Simulation summary

[HSE06 on r²SCAN geometries] amorphous oxide of In and Zn in the atomic ratio 1:1, Zn atom (bonded to 4 O; 2.29 Å from the defect) at an O vacancy (charge 0; the missing O was bonded to 2 In and 2 Zn; nearest metals Zn at 1.7 Å, In at 1.8 Å, In at 2.1 Å, Zn at 2.3 Å and Zn at 3.0 Å) (remark: such values missed their lab check; a learned potential made the glass; the sign means little, as η is near 1): ⁶⁷Zn quadrupole coupling C_Q (eQV_zz/h) = 20.7 MHz
[r²SCAN ΔSCF on r²SCAN+rVV10 geometries] hydroxylated monoclinic ZrO2(001), with 7.5 bridging OH per nm², Ti atom (in C9H21O3Ti; bonded to 3 O, and to 3 O of the surface) of the adsorbed product of the step O-H* + Ti(OiPr)4 → O-Ti(OiPr)3* + iPrOH, coverage 0.93 per nm² (remark: its lab check passed, but had no case like this; its calibration, in a metal, may not carry over; the product may have lower forms; less sure for a transition metal in a compound): BE(Ti 2p3/2) relative to E_vac of the surface prior to adsorption (single-line experimental calibration) = 462.49 eV
[DFT-r2SCAN] hcp Ru (11-21)[1-100] symmetric tilt grain boundary containing Hf, one solute atom per 0.84 nm² (remark: only its sign was checked against measurements; the host has moments that may be an artifact): solute-induced change in the work of separation per solute atom in the Rice-Wang model, lowest-energy site on either fracture surface (negative = embrittling) = -0.92 eV, ΔW_sep (solute at its lowest-energy fracture-surface site) = -0.18 J/m^2
[r²SCAN-D4//ωB97X-D3(BJ)] the gas-phase protolysis RuCp2 + HBr → RuCpBr + CpH (remark: the same calculation in ωB97M-V missed its lab check on activation energies; the saddle lies below the separated products): activation enthalpy ΔH‡ at 298 K for the singlet pathway from isolated reactants = 109.4 kJ/mol
[PBEsol ΔSCF on r²SCAN+rVV10 geometries] bare (0001)-oriented cobalt surface, N atom (bonded to 3 Si, and to Co of the surface) of intact adsorbed trisilylamine, coverage 1.19 per nm² (remark: not checked against measurements; at best metastable, as a reacted form is lower): shift in N 1s core ionisation energy (binding energy plus adsorbate-free surface work function) relative to nitrogen attached to 3 Si in SiH3(NSi2H6) gas = -1.44 eV
[HSE06-D3(BJ)//r²SCAN+rVV10] otherwise Cl-terminated Si(001)-(2×1), reaction I* + H* → HI(g) (recombinative desorption) at the two atoms of one dimer (Si-I and Si-H), 2.36 nm² cell (remark: not checked against measurements): reaction energy ΔE with the products at infinite separation = 3.19 eV, reaction energy to the adsorbed products, before desorption = 2.30 eV, desorption energy of the gas-phase product = 0.89 eV
[transition-state theory with Eckart tunneling on PBE0-D3(BJ)//ωB97X-D3(BJ)] gas-phase abstraction MoH2(EtCp)2 + OH → MoH2(cyclo[C(CHCH3)CHCHCHCH])(EtCp) + H2O (remark: not checked against measurements; overstated, as the saddle lies below the reactants): log₁₀ of the rate coefficient in cm³ molecule⁻¹ s⁻¹ at 100 °C in the high-pressure limit = -9.3, log₁₀ of the rate coefficient in cm³ molecule⁻¹ s⁻¹ at 200 °C in the high-pressure limit = -9.2, log₁₀ of the rate coefficient in cm³ molecule⁻¹ s⁻¹ at 300 °C in the high-pressure limit = -9.3, log₁₀ of the rate coefficient in cm³ molecule⁻¹ s⁻¹ at 400 °C in the high-pressure limit = -9.5
[ωB97M-V/SMD//B3LYP-D4] NH3-assisted aqueous-phase reaction Ge(OH)3-GeH3 + H2O (Ge–Ge cleavage, Ge cluster model), 3 further explicit waters, etchant at 1 mol/L, associative path (remark: this method missed its lab check): electronic energy of the entrance-channel complex relative to the separated-reactant asymptote = -48.4 kJ/mol, TS1 electronic energy relative to infinitely separated reactants (Ge-O bond forming, H transferring) = -18.5 kJ/mol, ΔE_elec of the first intermediate (adduct) vs. separated reactants = -35.8 kJ/mol, electronic energy of TS2 (Ge–Ge bond cleavage) relative to separated reactants = 34.1 kJ/mol, relative electronic energy of the second intermediate (bond cleaved, new group at the center, separated reactants set to zero) = 25.9 kJ/mol, relative electronic energy of TS3 (H transfer, separated reactants set to zero) = 58.3 kJ/mol
[DFT (LDA)] cation-codoped polar orthorhombic Hf0.5Zr0.5O2 containing Y (9.38% of cation sites) and V (9.38% of cation sites), stress-free, one quasi-random Hf13Zr13Y3V3O64 cell, uniform polarization reversal with the polar and spacer layers swapping roles (remark: not checked against measurements; the polar phase is strongly distorted): energy of the switched state referenced to the as-built state, dopants staying on the same sites = 11.2 meV per formula unit, P_sp (half the switching charge along c) = 47.3 μC/cm2
[r²SCAN on HSE06 geometries] gallium(III) nitride (GaN), Ru(Ga), charge +2, spin 1/2, about Cs symmetry, nucleus: Ga with 4 N at 1.92 to 2.02 Å, 3.24 Å from the atom with the most spin, mean of 2 alike: ⁶⁹Ga quadrupole coupling constant = 26.6 MHz, spin density integrated over the atom's Voronoi cell = 0.003 electrons
[DFT-r2SCAN] Si on Hf's site near the interface of monoclinic HfO2(001) on amorphous SiO2, 3.9 Å into the monoclinic HfO2 from interface 1, at a site bonded to 7 O (remark: one site in one model; a metastable level in HSE06; includes a wider rearrangement of the stack; involves a charge at which the stack's own anions bond to each other; the same calculation in HSE06 missed its lab check): defect level (+2/+1) measured from the valence band edge of monoclinic HfO2 = 0.77 eV
[DFT-r2SCAN] HfZrO4 [Pc], N on O's site next to Ti on Hf's site, polar orthorhombic phase, Hf and Zr in alternate (001) planes, charge -1, on the O site with 2 Hf at 2.12 to 2.24 Å and 2 Zr at 2.15 to 2.26 Å: Bader partial charge q on one zirconium atom lying 3.9 Å from the defect center = 2.66 e, Bader partial charge q on one hafnium atom lying 4.6 Å from the defect center = 2.65 e, Bader partial charge q on one oxygen atom lying 4.9 Å from the defect center = -1.33 e
[DFT-PBEsol] polar orthorhombic (Pca21) Hf0.5Zr0.5O2 with N on 3.12% of the anion sites and compensating vacancies on 1.56% of the O sites, (001) film at -2% biaxial strain, one quasi-random Hf16Zr16O61N2 cell, uniform polarization reversal with the polar and spacer layers swapping roles (remark: the same calculation in r2SCAN+rVV10 missed its lab check; real films switch at far lower fields): E_c,int from the path's maximum slope, forward direction = 12.0 MV/cm, backward intrinsic coercive field (maximum-slope estimate from the switching path) = 8.3 MV/cm
[DFT-r2SCAN] cubic diamond (carbon), B(C)–O(C) complex, charge -2, C1 symmetry, atom: the defect's B, with 1 O and 3 C as neighbours: Einstein wavenumber ν̃_E in the stiffest direction with the remaining atoms held fixed = 1026 cm-1, Einstein wavenumber along the intermediate principal axis (all other atoms fixed) = 980 cm-1, Einstein wavenumber along the softest principal axis (all other atoms fixed) = 955 cm-1
[r²SCAN+rVV10//rev-vdW-DF2] Ir(CH2CHCH2)3(a) → Ir(CH2CHCH2)2(a) + CH2CHCH2(a) on oxygen-precovered iridium (111) at 7.4 O nm⁻², 1.61 nm² cell (remark: the same calculation in rev-vdW-DF2 missed its lab check on clean surfaces' barriers; any barrier to entering the layer is left out): transition-state level on the energy profile, with the gas-phase reactant as zero = -1.43 eV
[r²SCAN on HSE06 geometries] alpha-quartz silicon dioxide [P3221], Ga(Si)–Cu(i) complex, charge -1, spin 1/2, about C1 symmetry, nucleus: Si with 4 O at 1.64 to 1.72 Å and 1 Cu at 2.34 Å, 2.34 Å from the atom with the most spin (remark: this charge is never the stable one; the isotropic part lacks core polarization): Si-29 contact hyperfine constant = -264 MHz, ²⁹Si anisotropic HFCC A_aniso (A∥ = A_iso + 2A_aniso) = -19.3 MHz